First-principles data

Task: estimate the PBEsol result for PtPdSi2 (Pm).
Answer: average distance from Pd to its 10 nearest neighbors 2.658 Å